Calculations on an ultrathin sheet of ordered GaTe₀.₅Se₀.₅ with SevenNet-0 (machine-learned potential) yield a mixing enthalpy ΔH_mix with respect to GaTe and GaSe in the same 2D structure of 1.414 meV atom⁻¹. With r2SCAN, we obtain for a magnesium metagermanate(100) slab [C2/m, monoclinic] (12.4 Å film) (remark: doubtful: it includes the strain energy of another functional's geometry) a surface energy γ of 0.45 J m-2. With r2SCAN, we obtain for ordered AlTa₀.₅Nb₀.₅O₄ [Cm, monoclinic] (remark: doubtful: the cell and its end members may not have kept one structure) a ΔH_mix relative to AlTaO₄ (Cmc21) and AlNbO₄ (Cmc21) of 1.391 meV atom⁻¹. With PBEsol, we obtain for Fe2CoNi [P4/mmm] an a-axis length of 3.546 Å and a unit-cell edge length c of 3.419 Å. Calculations on a BaFe₂PAs(100) slab [I4mm, tetragonal] (5.8 Å film) with r2SCAN (remark: doubtful) yield a WF of 3.60 eV. Calculations on aluminum phosphate [P2₁, monoclinic] with PBE+D3(BJ) yield a ΔH_f of -2.57 eV atom⁻¹. When AlPO4 (phase not stated) is measured, the formation enthalpy is -1733.8 kJ/mol (single crystal, 298 K). With rev-vdW-DF2, we obtain for an ultrathin sheet of 3R-niobium disulfide (2 layers) a DOS within ~0.2 eV of E_F of 0.849 states/eV per atom. Calculations on a zinc dopant on an aluminum site in zinc blende aluminum phosphide [F4̄3m, cubic] (1 in 16) with PBE yield an a-axis length of 5.504 Å, a doped-site bond distance d_avg, averaged over the 4 nearest neighbours of 2.386 Å and a relative change in volume per atom of -0.096 %. With vdW-DF2, we obtain for a neutral vacancy on the nitrogen sublattice (next to 6 Hf) in HfNbN₂ [P3̄m1, trigonal] (32-atom cell, from the pure elements) (remark: doubtful: it includes the strain energy of another functional's geometry) a formation energy of 3.39 eV. Calculations on a lonsdaleite germanium(0001) slab (6.7 Å film, hydrogen-capped) with HSE06 yield a computed energy band gap of 1.08 eV. Calculations on a thin film exposing the (001) face of cerium monotelluride (about 12 Å thick, with S for the outermost Te) with PBEsol yield an average nearest-neighbor distance of 2.924 Å, a vertical distance between the top and bottom atoms of 9.229 Å and a substituent–host nearest-neighbor distance in the film of 2.828 Å. Calculations on the (100) surface of ZrSiO4 [I41/amd] (9.9 Å film) with rigid-ion Morse (force field) yield a surface energy γ of 1.86 J m-2. With PBE+D3(BJ), we obtain for zinc-blende CdTe [F-43m] a computed energy band gap of 0.84 eV. Experimentally, it has a band gap of 1.5 eV (bulk). Calculations on an AlGa₅P₆(010) slab [Cm, monoclinic] (17.5 Å film) with HSE06@PBE yield an ionization energy of 5.81 eV. Calculations on neutral ruthenium on the copper site in RuCuAl₄ [I422, tetragonal] (24-atom cell, from the pure elements) with r2SCAN yield a formation energy of -0.34 eV. With PBE, we obtain for a CaCd₂As₂(112̄0) slab [P3̄m1, trigonal] (6.7 Å film) an ionization energy of 4.40 eV. With PET-OMAD-S (machine-learned potential), we obtain for an Al₆P₃Sb₂As(100) slab [C2, monoclinic] (6.1 Å film) a surface energy γ of 0.74 J m-2. Calculations on CdSnO3 [C2/m] with PBE (remark: doubtful) yield a directionally averaged hole effective mass (harmonic mean) of 1.479 m0. Calculations on a m-zirconia(010) slab (7.9 Å film) with PBE yield an average nearest-neighbor distance of 2.028 Å, a geometric slab thickness excluding atomic radii of 6.835 Å and a shortest interatomic distance of 1.933 Å. Calculations on a calcium chromate(110) slab [I4₁/amd, tetragonal] (7.8 Å film) with r2SCAN+rVV10 (remark: doubtful) yield an ionization energy of 7.70 eV. With PBE, we obtain for a neutral vacancy on the oxygen sublattice (next to 1 V) in VNbMo₂O₁₀ [P4mm, tetragonal] (28-atom cell) a mean outward relaxation of the nearest neighbours around the defect of 0.816 Å and a maximum host-atom displacement of 0.816 Å. Calculations on Si₂CGe [R3m, rhombohedral] with SevenNet-l3i5 (machine-learned potential) (remark: doubtful: it relaxed to a cell whose proportions differ from the given one's by over 8%) yield a cell volume per atom of 15.1 Å^3/atom. Calculations on AgInTeSe [Pmm2] with MACE-MPA-0 (machine-learned potential) yield a K_0 of 38 GPa. With optB88-vdW, we obtain for an aluminum dopant on a sodium site in sodium hydride [Fm3̄m, cubic] (1 in 16) a computed largest gap near E_F of 1.652 eV and a computed HOMO-LUMO energy gap ΔE_HL of 1.652 eV.